the aqueous cleavage of the Si-H bond of Si(GeH3)(SiH3)2-H (a cluster model of SiGe) by water, 3 further explicit waters, in pure water, associative path by PBE0-D3(BJ)/SMD//B3LYP-D4 (remark: this method missed its lab check) -> ΔG‡ at 25 °C (maximum rise in G from the reactants or any prior minimum) 127.8 kJ mol⁻¹, log10 k (Eyring, per bond, k in s⁻¹, 25 °C, pure water) -9.6
the aqueous cleavage of the Zr-N bond of ZrF3-NHZr(OH)3 (a cluster model of the oxidised surface of a nitride of Zr) by F⁻, 3 further explicit waters, etchant at 1 mol/L, a path on which the metal first binds the new group by r2SCAN-D4/SMD//B3LYP-D4 (remark: this method missed its lab check; the metal has fewer neighbors than in many solids, so may react far more easily than its film; the metal may hold too few waters; ωB97M-V's barriers on metals are below measured ones; forms with a further bridge, which can be much lower, were left out) -> ΔG‡ at 25 °C (maximum rise in G from the reactants or any prior minimum) 74.3 kJ mol⁻¹, log₁₀(k_TST/s⁻¹) per bond (25 °C, [etchant] = 1 M) -0.2
aqueous cleavage of the P-O bond of PO(OH)2-OSi(OH)3 (a cluster model of phosphosilicate glass) by HF with H3O⁺, associative route in 1 M pre-associated etchant with 3 extra explicit solvent waters by ωB97M-V/SMD//B3LYP-D4 (remark: this method missed its lab check) -> ΔG‡ at 25 °C (maximum rise in G from the reactants or any prior minimum) 93.6 kJ mol⁻¹, log10 of the pseudo-first-order Eyring rate constant per bond in s⁻¹ at 25 °C and 1 mol/L preassociated etchant -3.6
the aqueous cleavage of the Si-O bond of Si(CH2SiH3)(OH)2-OSiH3 (a cluster model of a low-k film or a silane's monolayer) by F⁻, 3 further explicit waters, etchant at 1 mol/L, associative path by ωB97M-V/C-PCM//B3LYP-D4 (remark: this method missed its lab check) -> ΔG‡ at 25 °C (maximum rise in G from the reactants or any prior minimum) 62.4 kJ mol⁻¹, log₁₀(k_TST/s⁻¹) per bond (25 °C, [etchant] = 1 M) 1.9
the aqueous cleavage of the Si-N bond of Si(OH)3-NH2 (a cluster model of silicon nitride) by OH⁻, 3 further explicit waters, etchant at 1 mol/L, associative path by DLPNO-CCSD(T)/CBS//B3LYP-D4 plus ωB97M-V/SMD solvation (remark: this method missed its lab check; ωB97M-V's Si-N barriers are far below those from measured etch rates) -> ΔG‡ at 25 °C (maximum rise in G from the reactants or any prior minimum) 48.7 kJ mol⁻¹, log₁₀(k_TST/s⁻¹) per bond (25 °C, [etchant] = 1 M) 4.3
the aqueous cleavage of the Si-O bond of Si(CH2NH2)(OH)2-OSiH3 (a cluster model of a low-k film or a silane's monolayer) by OH⁻, 3 further explicit waters, etchant at 1 mol/L, associative path by r2SCAN-D4/SMD//B3LYP-D4 (remark: this method missed its lab check) -> ΔG‡ at 25 °C (maximum rise in G from the reactants or any prior minimum) 60.9 kJ mol⁻¹, log₁₀(k_TST/s⁻¹) per bond (25 °C, [etchant] = 1 M) 2.1
the aqueous cleavage of the Ga-N bond of Ga(OH)2(H2O)-NHGa(OH)2(H2O) (a cluster model of GaN) by HCl, 3 further explicit waters, etchant at 1 mol/L, its parts already together, a path on which the metal first binds the new group by ωB97M-V/C-PCM//B3LYP-D4 (remark: this method missed its lab check; the metal has fewer neighbors than in many solids, so may react far more easily than its film; the metal may hold too few waters; ωB97M-V's barriers on metals are below measured ones; forms with a further bridge, which can be much lower, were left out) -> ΔG‡ at 25 °C (maximum rise in G from the reactants or any prior minimum) 37.3 kJ mol⁻¹, log10 of the pseudo-first-order Eyring rate constant per bond in s⁻¹ at 25 °C and 1 mol/L preassociated etchant 6.3
cleavage by aqueous H3PO4 of the Si–N bond of Si(OH)2-NH in cyclic Si(OH)2NH(SiH2NH)2, a cluster model for silicon nitride, with 3 extra explicit water molecules and 1 M etchant, via an associative route by ωB97M-V/C-PCM//B3LYP-D4 (remark: this method missed its lab check; ωB97M-V's Si-N barriers are far below those from measured etch rates) -> ΔG‡ at 25 °C (maximum rise in G from the reactants or any prior minimum) 31.9 kJ mol⁻¹, log₁₀(k_TST/s⁻¹) per bond (25 °C, [etchant] = 1 M) 7.2
the aqueous cleavage of the Si-O bond of Si(OSiH3)2(CH3)-OSiH3 (a cluster model of a low-k organosilicate) by OH⁻, 3 further explicit waters, etchant at 1 mol/L, associative path by DLPNO-CCSD(T)/CBS//B3LYP-D4 plus ωB97M-V/SMD solvation (remark: this method missed its lab check) -> ΔG‡ at 25 °C (maximum rise in G from the reactants or any prior minimum) 64.3 kJ mol⁻¹, log₁₀(k_TST/s⁻¹) per bond (25 °C, [etchant] = 1 M) 1.5
the aqueous cleavage of the Si-O bond of Si(OH)2F-OSiH3 (a cluster model of SiO2) by H3PO4, 3 further explicit waters, etchant at 1 mol/L, an alternative to the lowest path found, associative path by r2SCAN-D4/SMD//B3LYP-D4 (remark: this method missed its lab check) -> ΔG‡ at 25 °C (maximum rise in G from the reactants or any prior minimum) 61.6 kJ mol⁻¹
NH3-assisted hydrolysis of the Si–N bond in the silicon nitride cluster model Si(NH2)3-NHSiH3 in aqueous solution, with 3 extra explicit water molecules and 1 M etchant, via an associative route by LC-ωPBE-D3(BJ)/SMD//B3LYP-D4 (remark: this method missed its lab check; ωB97M-V's Si-N barriers are far below those from measured etch rates) -> ΔG‡ at 25 °C (maximum rise in G from the reactants or any prior minimum) 65.6 kJ mol⁻¹, log₁₀(k_TST/s⁻¹) per bond (25 °C, [etchant] = 1 M) 1.3
aqueous cleavage of the Si-O bond of Si(CH=CH2)(OH)2-OSiH3 (a cluster model of a low-k film or a silane's monolayer) by acid hydrolysis with H3O⁺, with 3 extra explicit water molecules and 1 M etchant, via an associative route by LC-ωPBE-D3(BJ)/SMD//B3LYP-D4 (remark: this method missed its lab check; a structure keeps a stray imaginary mode; probably too high, as the hydronium must stay beside the bond) -> ΔG‡ at 25 °C (maximum rise in G from the reactants or any prior minimum) 88.6 kJ mol⁻¹, log₁₀(k_TST/s⁻¹) per bond (25 °C, [etchant] = 1 M) -2.7
the aqueous oxidation of the Ge-H bond of Ge(OH)3-H by peracetic acid, 3 further explicit waters, etchant at 1 mol/L, an alternative to the lowest path found, one-step oxidation by r2SCAN-D4/SMD//B3LYP-D4 (remark: this method missed its lab check; ωB97M-V's barriers for Ge and SiGe are far above those from measured etch rates) -> ΔG‡ at 25 °C (maximum rise in G from the reactants or any prior minimum) 66.1 kJ mol⁻¹
wet-etch step in which H3PO4 and H3O⁺ in water jointly break the Si-O bond of the SiO2 cluster model Si(OH)2F-OSi(OH)3, associative route in 1 M pre-associated etchant with 3 extra explicit solvent waters by r2SCAN-D4/SMD//B3LYP-D4 (remark: this method missed its lab check) -> ΔG‡ at 25 °C (maximum rise in G from the reactants or any prior minimum) 50.8 kJ mol⁻¹, log10 of the pseudo-first-order Eyring rate constant per bond in s⁻¹ at 25 °C and 1 mol/L preassociated etchant 3.9
Si-C bond breaking in the Si(OH)3-CH2SiH3 model cluster for SiC or SiCO (etch species: OH⁻, solvent: water), with 3 extra explicit water molecules and 1 M etchant, via an associative route by ωB97M-V/SMD//B3LYP-D4 (remark: this method missed its lab check) -> ΔG‡ at 25 °C (maximum rise in G from the reactants or any prior minimum) 96.5 kJ mol⁻¹, log₁₀(k_TST/s⁻¹) per bond (25 °C, [etchant] = 1 M) -4.1, dilute-limit log k at 25 °C (k = second-order Eyring rate constant per bond in M⁻¹ s⁻¹) -2.9
the aqueous cleavage of the Si-H bond of Si(OH)F2-H by HF2⁻, 3 further explicit waters, etchant at 1 mol/L, an alternative to the lowest path found, associative path by PBE0-D3(BJ)/SMD//B3LYP-D4 (remark: this method missed its lab check) -> ΔG‡ at 25 °C (maximum rise in G from the reactants or any prior minimum) 49.2 kJ mol⁻¹